DFT results

With HSE, we obtain for C_Ge in rutile germania (remark: this charge state isn't settled) a d_min(C–O), q = +4 of 1.29 Å, a displacement of C from the lattice site in charge state +4 of 1.00 Å, a d_min(C–O), q = +3 of 1.37 Å, a displacement of C from the lattice site in charge state +3 of 0.71 Å, a d_min(C–O), q = +1 of 1.28 Å and a displacement of C from the lattice site in charge state +1 of 1.08 Å.
Calculations on C_Ti in tetragonal BTO with DD-RSH-CAM (remark: the perfect host is probably unstable at 0 K; this charge state isn't settled) yield a d_min(C–O), q = +4 of 1.27 Å, a displacement of C from the lattice site in charge state +4 of 1.03 Å, a d_min(C–O), q = +3 of 1.27 Å, a displacement of C from the lattice site in charge state +3 of 0.97 Å, a d_min(C–O), q = 0 of 1.27 Å and a displacement of C from the lattice site in charge state 0 of 0.93 Å.
Calculations on C_i in zinc oxide (ZnO) with HSE yield a d_min(C–O), q = +4 of 1.27 Å, a d_min(C–O), q = +2 of 1.27 Å and a d_min(C–O), q = +1 of 1.20 Å.
Calculations on C_Y in YAG (YAG) with HSE yield a d_min(C–O), q = -2 of 1.29 Å, a displacement of C from the lattice site in charge state -2 of 1.21 Å, a d_min(C–O), q = -3 of 1.41 Å and a displacement of C from the lattice site in charge state -3 of 1.23 Å.